Calculated properties

compound  space group  system  theory  result
Pd3Te2  R32  -  optB88-vdW  density of states within about 0.4 eV of the Fermi energy 0.395 states/eV per atom
Zr3Ti2NbN6  C2/m  -  PBEsol  density of states within about 0.4 eV of the Fermi energy 0.412 states/eV per atom; shear modulus (VRH average) 169.3 GPa; VRH Young's modulus 423.8 GPa; maximum phonon frequency at Γ (simulation cell) 610.9 cm-1; excess enthalpy over a mechanical mixture of P4/mmm ZrNbN2 and P4/mmm ZrTiN2 -6.565 meV per atom; Hill-averaged Poisson ratio 0.251
Sc2TaTi3Fe6  I4mm  -  r2SCAN+rVV10  density of states within about 0.4 eV of the Fermi energy 0.293 states/eV per atom; excess enthalpy over a mechanical mixture of P4/mmm ScTi2Fe3 and P4/mmm ScTa2Fe3 -25.88 meV per atom
WBiO4  Pnc2  -  optB88-vdW  density of states within about 0.4 eV of the Fermi energy 0.279 states/eV per atom
ordered WTiS3.5Se0.5  P3m1  +3% (0001) biaxial strain  r2SCAN+D3(BJ)  density of states within about 0.4 eV of the Fermi energy 0.306 states/eV per atom; strain energy 25.84 meV per atom; half-trace of the in-plane stress tensor (compression negative) 6.958 GPa
MgLu3O  R-3m  constrained to the MgGd3O lattice  r2SCAN  density of states within about 0.4 eV of the Fermi energy 0.683 states/eV per atom; maximum phonon frequency at Γ (simulation cell) 263.3 cm-1
BaSrCuO2Se  I4/mmm  +0.5% (001) biaxial strain  r2SCAN+SOC  density of states within about 0.4 eV of the Fermi energy 0.318 states/eV per atom; strain energy 0.651 meV per atom; half-trace of the in-plane stress tensor (compression negative) 0.991 GPa
ordered CoAlSi0.5Ge0.5  Imma  -  PBEsol+SOC  density of states within about 0.4 eV of the Fermi energy 0.470 states/eV per atom; maximum local spin moment 0.435 Bohr magnetons; maximum magnitude of the site-projected orbital moment 0.004 Bohr magnetons